Computed values

W2MoSi6 [Fmmm, orthorhombic], (110) face, 7.9 Å slab by PBE → work function 4.80 eV
CoAuSi2 [Pmn21], (100) surface, 3.5 Å film by PBEsol → work function 4.84 eV
NiB [Cmcm], (001) surface, 4.5 Å film by PBE → work function 5.12 eV
AuAg3 [Pmmn, orthorhombic], (001) face, 5.0 Å slab by PBE → work function 4.75 eV
ordered Si1.5Ge0.5C [C2, monoclinic], (100) face, 5.1 Å slab by LDA (remark: doubtful) → work function 5.20 eV
ScAg, (110)-cut slab, ~10 Å thick, outermost Sc replaced by Li by PBEsol → work function 3.44 eV
CrFeTe2 [P-3m1, trigonal], (11-20) face, 6.0 Å slab by RPBE → work function 4.22 eV
NbP [I41md, tetragonal], (110) face, 4.7 Å slab by PBEsol → work function 4.70 eV
NaFeAs, (100) film, about 14 Å thick (on the ordered crystal's own axes) by PBE (remark: doubtful: the cells may be in different spin or electronic states, so their differences needn't come from the stated change) → work function 3.41 eV
IrNiGe2 [Pmn21, orthorhombic], (100) face, 3.6 Å slab by r2SCAN → work function 4.83 eV
TaMoN2, (10-10)-cut slab, ~7 Å thick, outermost N replaced by As by PBEsol → work function 4.89 eV
1T-TiSe2, freestanding sheet, 4-layer by LDA → work function 5.63 eV
FeCo2 [P-3m1, trigonal], (0001) face, 6.2 Å slab by PBE → work function 4.90 eV
CoPt, (11-20)-cut slab, approx. thickness: 8 Å, orientation: {110} (parent cubic basis), substitution: Ni for outermost Co by PBE → work function 4.89 eV
ZrMoIr2Si2 [Pmc21, orthorhombic], (010) face, 14.5 Å slab by PBEsol → work function 3.90 eV
rutile VO2 [P42/mnm], (100) surface, 11.5 Å film by PBEsol → work function 5.71 eV; vs experiment: VO2 (P21/c): work function = 4.81 eV